{"formula": "SrTi2O5", "sg": "Cmcm", "xc": "r2SCAN", "magnitude of CQ(Ti) [MHz]": 10.5, "highest nuclear quadrupole resonance frequency of titanium [MHz]": 2.02}